Computed values

crystal, space group, system, method, remark, result
bcc Mo(110) / L12 Al3Lu(111) junction, -, "bottom → top, 18:4 surface cells, ε_max = 2.3%, close-packed rows ∥", DFT-r2SCAN, this method missed its lab check; an idealized interface, work of adhesion (between the lower Mo and the upper Al3Lu) 3.71 J/m²
inward diffusion of B at the Rh(111) surface, -, "1.8 B atoms/nm², from its most stable site up to 2.15 Å deep to that 2.15 to 4.3 Å deep", rev-vdW-DF2, not checked against measurements, overall barrier (without zero-point energy) 2.95 eV; zero-point correction to the barrier 0 eV; rate prefactor (300 °C) 7e+12 s⁻¹
F occupying the oxygen site in a-InGaZnO₄ cooled from the melt at 3 K/ps, -, host O site with Zn/Ga/In/In neighbours originally at 1.96/2.02/2.19/2.26 Å, HISS, a learned potential made the glass; not checked against measurements; one site in one model, transition level below conduction band (+1/-1) -0.36 eV
aqueous complexation reaction [In(H₂O)₆]³⁺ + C₂F₃O₂⁻ = [In(C₂F₃O₂)(H₂O)₅]²⁺ + H₂O, -, "ligand, in any protonation state: trifluoroacetate", ωB97M-V/SMD//B3LYP-D4 with 12 explicit outer waters plus a DLPNO-CCSD(T) correction found without them, the same calculation in ωB97M-V/SMD missed its lab check; the method's mean absolute error on like measurements is 2.3 log units, log10 of the binding constant at 25 °C 2.6
SrRh2As2, I4/mmm, r2SCAN structure, r²SCAN + SOC + Boltzmann transport with a constant mean free path, not checked against measurements, "transverse orbital magnetoresistance Δρ/ρ (averaged over three axes, with field times mean free path at 100 T nm) 0.74 %; transverse orbital magnetoresistance Δρ/ρ (averaged over three axes, with field times mean free path at 1000 T nm) 31 %; longitudinal orbital magnetoresistance Δρ/ρ (averaged over three axes, with field times mean free path at 100 T nm) 0.25 %; longitudinal orbital magnetoresistance Δρ/ρ (averaged over three axes, with field times mean free path at 1000 T nm) 9.5 %"
amorphous Ga-Zn-O with Ga:Zn = 1:5, -, "O atom (neighbours Zn at 1.90 Å (which has 3 O), Zn at 1.92 Å (3 O), Zn at 1.97 Å (4 O), Zn at 2.08 Å (4 O); 2.61 Å from the defect) at an O vacancy (charge +2; the missing O was bonded to 1 Ga and 3 Zn; nearest metals Zn at 2.3 Å, Zn at 2.4 Å, Ga at 2.7 Å, Zn at 2.7 Å and Zn at 3.2 Å)", LAK ΔSCF on r²SCAN geometries, "not checked against measurements; a learned potential made the glass; without the cell's charged background, about 0.2 eV higher per unit of positive charge", core-level O 1s binding-energy shift (relative to its element's mean in the defect-free film) 1.29 eV
porous OSG low-k dielectric (SiCOH) with Si:CH3 = 3:2 (represented by Si₂₇C₁₈O₄₅H₅₄), -, one NH3 molecule, PBE0-D3(BJ) on r²SCAN+rVV10 geometries, not checked against measurements; the glass is a bond-switching model, "solution energy at the lowest site (from the free gas, negative if bound, median over 5 cells) -0.38 eV"
the gas-phase ion-pair formation e⁻ + AsEt3 → AsEt2⁻ + C2H5⁺ + e⁻, -, -, PBE0-D3(BJ)//ωB97X-D3(BJ), not checked against measurements, thermochemical threshold energy at 0 K 9.99 eV